Simulation summary

According to r2SCAN meta-GGA, Pt in place of Al at the interface of Al(001) on Si(001) (1.69×10¹⁴ per cm²) (remark: the contact is strongly strained; an idealized interface; this method failed its lab check) has a segregation energy relative to bulk aluminum of -0.41 eV.